Formula & System & Method & TS Cu···N distance (bond cleavage) [Å] & Absolute value of the transition-state imaginary frequency, frozen slab [1/cm] & Transition-state net Bader charge of the adsorbate [e] & ZPE correction to the forward barrier [eV] \\
\hline
reaction Cu(iPr-amd)* → Cu* + iPr-amd* on Cu(111) & iPr-amd: N,N'-diisopropylacetamidinate & rev-vdW-DF2 & 3.59 & 41 & -0.46 & -0.02 \\